Simulation summary

Within PET-OMAD-S (machine-learned potential), CuAu-I-type GaSb₀.₅As₀.₅ is found to have a bulk modulus of 54 GPa. ordered PdSi₀.₅Ge₀.₅ in Pmc2₁ was studied in MACE-MPA-0 (machine-learned potential), where its bulk modulus equals 123 GPa. Within MACE-MPA-0+D3(BJ) (machine-learned potential), In₃GaAs₂P₂ in Amm2 is found to have a bulk modulus of 66 GPa. Within MACE-MPA-0 (machine-learned potential), Fe₃Ag in Pm3̄m is found to have a bulk modulus of 154 GPa. MgZn5S3Te3 in P31m was studied in DFT (PBEsol), where its bulk modulus equals 56 GPa. Within MACE-MPA-0+D3(BJ) (machine-learned potential), GeHfN2O in Cm is found to have a bulk modulus of 84 GPa. Bi₂Sb₂SeTe₅ in Cm was studied in DFT (PBEsol), where its bulk modulus equals 33 GPa. MoGeSi in I4mm was studied in MACE-MPA-0 (machine-learned potential), where its bulk modulus equals 189 GPa. Within rev-vdW-DF2, ZrSnS₂Se₂ in Pm is found to have a bulk modulus of 31 GPa. BaZrAl₄SiGe₃ in Pm was studied in MACE-MPA-0 (machine-learned potential), where its bulk modulus equals 66 GPa. Within SevenNet-0 (machine-learned potential), rock salt HfN in Fm3̄m is found to have a bulk modulus of 280 GPa. Experimentally, HfN (Fm-3m) has a bulk modulus of 260 GPa. Cs2CdF4 in I4/mmm was studied in DFT (PBE), where its bulk modulus equals 32 GPa. CdZnAl₂Ga₂O₈ in Imm2 was studied in MACE-MPA-0 (machine-learned potential), where its bulk modulus equals 165 GPa. Within PET-OMAD-S (machine-learned potential), ordered HgSe₀.₄Te₀.₆ in R3m is found to have a bulk modulus of 43 GPa. TiNbGe₄ in F222 was studied in PET-OMAD-S (machine-learned potential), where its bulk modulus equals 131 GPa. ZnGePAs in R3m was studied in SevenNet-0 (machine-learned potential), where its bulk modulus equals 58 GPa. Within SevenNet-0+D3(BJ) (machine-learned potential), PbZrSn₂O₈ in Cmm2 is found to have a bulk modulus of 167 GPa. Within DFT (PBEsol), Mg2SnSiN4 in P21 is found to have a bulk modulus of 147 GPa. Li₂NbBiO₆ in R3̄ was studied in DFT (PBEsol), where its bulk modulus equals 128 GPa. Sc3In2N5 in I4/mmm was studied in DFT (PBEsol), where its bulk modulus equals 198 GPa. Ti₃CN₂ in P3̄m1 was studied in DFT (PBE), where its bulk modulus equals 268 GPa. Ti3Co3SiGe2 in P-6 was studied in MACE-MPA-0 (machine-learned potential), where its bulk modulus equals 181 GPa. HfZr₂Ti₂N₅ in Immm was studied in PET-MAD-S 1.6 (machine-learned potential), where its bulk modulus equals 226 GPa. Within PET-MAD-S 1.6 (machine-learned potential), TiMoAlC in P-3m1 is found to have a bulk modulus of 148 GPa. PtAu in P4/mmm was studied in EAM (force field), where its bulk modulus equals 197 GPa. IrCo2 in Immm was studied in SevenNet-l3i5 (machine-learned potential), where its bulk modulus equals 225 GPa. Ga₂AlInAs₂BiSb in Pm was studied in DFT (PBEsol), where its bulk modulus equals 54 GPa. YScAlN₃ in P3m1 was studied in DFT (PBEsol), where its bulk modulus equals 203 GPa. Au in Fm-3m was studied in DFT (PBEsol) (remark: doubtful), where its bulk modulus equals 175 GPa. Experiment gives it a bulk modulus of 165 GPa (typical value). RuNiSi4 in C2/m was studied in PET-OMat-S (machine-learned potential), where its bulk modulus equals 158 GPa. Within PET-OMAD-S (machine-learned potential), Zr₄CN₃ in Pm3̄m is found to have a bulk modulus of 232 GPa. Within PET-OMAD-S (machine-learned potential), Na₂HgSI in P4/mmm is found to have a bulk modulus of 23 GPa.